reaction Ir(acac)(CO)2* + O* → Ir(CH3C(O)CC(CH3)O)(CO)2* + OH* on Ir(111) precovered with 7.4 O per nm², 1.61 nm² cell, acac: acetylacetonate; r2SCAN+rVV10//rev-vdW-DF2 (remark: the same calculation in rev-vdW-DF2 missed its lab check on clean surfaces' barriers; the barrier may be far too high, as the path may not begin at the reactant's lowest pose); activation barrier from the separately adsorbed reactants: 2.02 eV
reaction RhF6* + H* → RhF5* + HF* on Rh(111) precovered with 9.9 H per nm², 1.01 nm² of surface per periodic cell; r2SCAN+rVV10//rev-vdW-DF2 (remark: the same calculation in rev-vdW-DF2 missed its lab check on clean surfaces' barriers; the energy of spin polarization is rev-vdW-DF2's; the barrier may be too low, as DFT didn't follow the whole path; DFT didn't follow the whole path; the slab's lower magnetic state isn't used); activation barrier from the separately adsorbed reactants: 0.96 eV